Computed values

Formula	Case	Theory	Remark	Result
hydrolysis of the Ge–Ge bond in the SiGe cluster model GeH(GeH₃)(SiH₃)-GeH₃ in aqueous solution	3 further explicit waters, in pure water, direct path with no adduct	ωB97M-V/SMD//B3LYP-D4	this method missed its lab check	relative electronic energy of the pre-reactive complex (separated reactants set to zero) -24.8 kJ mol⁻¹; electronic energy of the first transition state relative to the separated reactants (2 Ge-O bonds form and Ge-Ge breaks) 142.2 kJ/mol; electronic energy of the reaction intermediate (bond broken, new group bound to the centre) relative to the isolated reactants 121.9 kJ mol⁻¹; electronic energy of TS2 (Ge-O bond cleavage and H transfer) relative to the separated reactants 134.6 kJ mol⁻¹; electronic energy change from the isolated reactants to the product complex 6.3 kJ mol⁻¹
wet-etch step in which aqueous OH⁻ breaks the SiF₂-Si bond on a Si(100)-like edge of the H-capped Si10 cage	3 further explicit waters, etchant at 1 mol/L, associative path	ωB97M-V/SMD//B3LYP-D4	this method missed its lab check	relative electronic energy of the pre-reactive complex (separated reactants set to zero) -25.8 kJ mol⁻¹; ΔEel (separated reactants → INT1 adduct) -134.1 kJ mol⁻¹; electronic energy change from the isolated reactants to the second intermediate (bond cleaved, center bearing a new group) -121.3 kJ mol⁻¹; ΔEel of the H-transfer transition state TS3 vs. separated reactants -92.4 kJ mol⁻¹; electronic energy change from the isolated reactants to the product complex -233.5 kJ mol⁻¹
aqueous cleavage of the B-N bond of B(OH)2-NHB(NH2)2 (a cluster model of boron nitride) by F⁻	3 further explicit waters, etchant at 1 mol/L, associative path	ωB97M-V/SMD//B3LYP-D4	this method missed its lab check	relative electronic energy of the pre-reactive complex (separated reactants set to zero) -47.2 kJ mol⁻¹; electronic energy of TS1 (B–F bond formation) relative to the isolated reactants -14.5 kJ mol⁻¹; ΔEel (separated reactants → INT1 adduct) -27.2 kJ mol⁻¹; ΔE(TS2, H transfer) relative to separated reactants 4.0 kJ mol⁻¹; Eel(INT2, adduct) − Eel(separated reactants) -8.1 kJ mol⁻¹; ΔEel of the H-transfer transition state TS3 vs. separated reactants 4.5 kJ mol⁻¹
the aqueous cleavage of the Si-N bond of Si(OH)3-NHSiH3 (a cluster model of silicon nitride) by F⁻	3 further explicit waters, etchant at 1 mol/L, associative path	ωB97M-V/SMD//B3LYP-D4	this method missed its lab check	relative electronic energy of the pre-reactive complex (separated reactants set to zero) -59.2 kJ mol⁻¹; electronic energy of TS1 (Si–F bond formation) relative to the isolated reactants -41.9 kJ mol⁻¹; ΔEel (separated reactants → INT1 adduct) -56.6 kJ mol⁻¹; ΔE(TS2, H transfer) relative to separated reactants -12.9 kJ mol⁻¹; Eel(INT2, adduct) − Eel(separated reactants) -23.7 kJ mol⁻¹; ΔEel of the H-transfer transition state TS3 vs. separated reactants -14.8 kJ mol⁻¹
HF-induced Si–C bond rupture in SiF₃-CH₂SiH₃ (a molecular model of SiC or SiCO) in aqueous media	3 further explicit waters, etchant at 1 mol/L, associative path	ωB97M-V/SMD//B3LYP-D4	this method missed its lab check	relative electronic energy of the pre-reactive complex (separated reactants set to zero) -18.5 kJ mol⁻¹; TS1 electronic energy relative to infinitely separated reactants (Si-F bond forming, H transferring) -9.9 kJ mol⁻¹; electronic energy of INT (adduct) relative to infinitely separated reactants -42.3 kJ mol⁻¹; electronic energy of the second transition state relative to the separated reactants (Si-O forms, Si-C breaks and 2 H transfers) 93.3 kJ/mol; electronic energy change from the isolated reactants to the product complex -123.7 kJ mol⁻¹
aqueous reaction HfF₃-OSi(OH)₃ + F⁻ (Hf–O cleavage, Hf silicate cluster model)	3 further explicit waters, etchant at 1 mol/L, a path on which the metal first binds the new group	ωB97M-V/SMD//B3LYP-D4	this method missed its lab check; includes the metal's uptake of water; the metal may hold too few waters; forms with a further bridge, which can be much lower, were left out	relative electronic energy of the pre-reactive complex (separated reactants set to zero) -184.8 kJ mol⁻¹; electronic energy of TS1 (Hf–F bond formation) relative to the isolated reactants -154.4 kJ mol⁻¹; Eel(INT1, bond intact, new non-water group on the metal) − Eel(separated reactants) -209.9 kJ mol⁻¹; ΔE_elec of transition state TS2 (2-fold H transfer) vs. separated reactants -159.3 kJ mol⁻¹; ΔE_elec (separated reactants → Int2, bond intact, new metal-bound group other than H2O) -175.7 kJ mol⁻¹; electronic energy change from the isolated reactants to the product complex -183.5 kJ mol⁻¹
aqueous cleavage of the Si-O bond of Si(OSiH3)2(SiH3)-OSiH3 (a cluster model of silicon's native oxide) by HF2⁻	3 further explicit waters, etchant at 1 mol/L, associative path	ωB97M-V/SMD//B3LYP-D4	this method missed its lab check	relative electronic energy of the pre-reactive complex (separated reactants set to zero) -30.1 kJ mol⁻¹; electronic energy of TS1 (Si–F bond formation) relative to the isolated reactants -30.8 kJ mol⁻¹; electronic energy of INT (adduct) relative to infinitely separated reactants -42.0 kJ mol⁻¹; electronic energy of TS2 (Si-O bond cleavage and H transfer) relative to the separated reactants -23.1 kJ mol⁻¹; electronic energy change from the isolated reactants to the product complex -69.0 kJ mol⁻¹
aqueous cleavage of the Si-H bond of Si(OSiH3)(SiH3)(OH)-H (a cluster model of silicon with oxygen) by F⁻	3 further explicit waters, etchant at 1 mol/L, associative path	ωB97M-V/SMD//B3LYP-D4	this method missed its lab check	relative electronic energy of the pre-reactive complex (separated reactants set to zero) -45.8 kJ mol⁻¹; electronic energy of TS1 (Si–F bond formation) relative to the isolated reactants -40.3 kJ mol⁻¹; electronic energy of INT (adduct) relative to infinitely separated reactants -53.9 kJ mol⁻¹; electronic energy of the second transition state relative to the separated reactants (Si-H breaks and 2 H transfers) 8.5 kJ/mol; electronic energy change from the isolated reactants to the product complex -105.5 kJ mol⁻¹
Si-Ge bond oxidation in an aqueous medium with H₂SO₅ as the oxidizing agent (SiGe represented by a SiH₂(GeH₃)-GeH₃ cluster)	3 further explicit waters, etchant at 1 mol/L, its parts already together, one-step oxidation	ωB97M-V/SMD//B3LYP-D4	this method missed its lab check	relative electronic energy of the pre-reactive complex (separated reactants set to zero) -20.1 kJ mol⁻¹; electronic energy of the transition state relative to the separated reactants (Si-O forms, Ge-O forms, Si-Ge breaks, O-O breaks and 2 H transfers) 89.7 kJ/mol; electronic energy change from the isolated reactants to the product complex -475.2 kJ mol⁻¹
the aqueous oxidation of the Si-Si bond of Si(SiH3)2(OH)-SiH3 (a cluster model of silicon) by HOCl	3 further explicit waters, etchant at 1 mol/L, one-step oxidation	ωB97M-V/SMD//B3LYP-D4	this method missed its lab check	relative electronic energy of the pre-reactive complex (separated reactants set to zero) -33.3 kJ mol⁻¹; electronic energy of the transition state relative to the separated reactants (2 Si-O bonds form, Si-Si breaks, O-Cl breaks and 2 H transfers) 24.6 kJ/mol; electronic energy change from the isolated reactants to the product complex -504.0 kJ mol⁻¹
the aqueous cleavage of the Si-O bond of Si(OSi(OH)3)F2-OSi(OH)3 (a cluster model of SiO2) by F⁻	3 further explicit waters, etchant at 1 mol/L, associative path	ωB97M-V/SMD//B3LYP-D4	this method missed its lab check	relative electronic energy of the pre-reactive complex (separated reactants set to zero) -87.5 kJ mol⁻¹; electronic energy of TS1 (Si–F bond formation) relative to the isolated reactants -79.3 kJ mol⁻¹; ΔEel (separated reactants → INT1 adduct) -104.3 kJ mol⁻¹; ΔEel(TS2, Si–O formation) vs. separated reactants -78.0 kJ mol⁻¹; Eel(INT2, adduct) − Eel(separated reactants) -89.2 kJ mol⁻¹; E_rel of TS3 (2 H transfers, electronic energy, zero at isolated reactants) -50.3 kJ mol⁻¹
Si–Si bond cleavage in the SiGe cluster model SiH₂(OH)-Si(SiH₃)(GeH₃)₂ by OH⁻ in aqueous solution	3 further explicit waters, etchant at 1 mol/L, direct path with no adduct	ωB97M-V/SMD//B3LYP-D4	this method missed its lab check	relative electronic energy of the pre-reactive complex (separated reactants set to zero) -83.1 kJ mol⁻¹; electronic energy of the first transition state relative to the separated reactants (Si-O forms, Si-Si breaks and H transfer) -9.6 kJ/mol; electronic energy of the reaction intermediate (bond broken, new group bound to the centre) relative to the isolated reactants -117.5 kJ mol⁻¹; ΔE(TS2, H transfer) relative to separated reactants -81.5 kJ mol⁻¹; electronic energy change from the isolated reactants to the product complex -163.8 kJ mol⁻¹
the aqueous cleavage of the Si-N bond of Si(NH2)2(OH)-NHSiH3 (a cluster model of silicon nitride) by HF with H3PO4	3 further explicit waters, etchant at 1 mol/L, its parts already together, associative path	ωB97M-V/SMD//B3LYP-D4	this method missed its lab check	relative electronic energy of the pre-reactive complex (separated reactants set to zero) -71.8 kJ mol⁻¹; ΔEel (separated reactants → INT1 adduct) -171.4 kJ mol⁻¹; ΔEel(TS2, Si–O formation) vs. separated reactants -135.8 kJ mol⁻¹; Eel(INT2, adduct) − Eel(separated reactants) -162.5 kJ mol⁻¹; E_rel of TS3 (2 H transfers, electronic energy, zero at isolated reactants) -150.0 kJ mol⁻¹; ΔE(IM3, adduct) relative to separated reactants -200.9 kJ mol⁻¹
hydrolytic cleavage of the indium–oxygen bond of the In₂O₃ model compound In(OH)F(H₂O)-OIn(OH)₂(H₂O) by H2O in an aqueous medium	3 further explicit waters, in pure water, hydrolysis	ωB97M-V/SMD//B3LYP-D4	this method missed its lab check; includes the metal's uptake of water; the metal may hold too few waters; forms with a further bridge, which can be much lower, were left out	relative electronic energy of the pre-reactive complex (separated reactants set to zero) -112.6 kJ mol⁻¹; electronic energy change from isolated reactants to the transition state for indium–oxygen bond cleavage -69.9 kJ mol⁻¹; electronic energy change from the isolated reactants to the product complex -81.4 kJ mol⁻¹
the aqueous cleavage of the Si-C bond of Si(CH2SiH3)2(OH)-CH2SiH3 (a cluster model of SiC or SiCO) by HF2⁻	3 further explicit waters, etchant at 1 mol/L, associative path	ωB97M-V/SMD//B3LYP-D4	this method missed its lab check	relative electronic energy of the pre-reactive complex (separated reactants set to zero) -39.5 kJ mol⁻¹; electronic energy of TS1 (Si–F bond formation) relative to the isolated reactants 10.6 kJ mol⁻¹; electronic energy of INT (adduct) relative to infinitely separated reactants -3.0 kJ mol⁻¹; electronic energy of TS2 (Si-C bond cleavage and H transfer) relative to the separated reactants 99.3 kJ mol⁻¹; electronic energy change from the isolated reactants to the product complex -135.0 kJ mol⁻¹
Si-H oxidation step for SiGe in aqueous PAA (peracetic acid) modeled with the Si(GeH₃)₂(SiH₃)-H cluster	3 further explicit waters, etchant at 1 mol/L, one-step oxidation	ωB97M-V/SMD//B3LYP-D4	this method missed its lab check	relative electronic energy of the pre-reactive complex (separated reactants set to zero) -32.9 kJ mol⁻¹; electronic energy change from the isolated reactants to the product complex -446.3 kJ mol⁻¹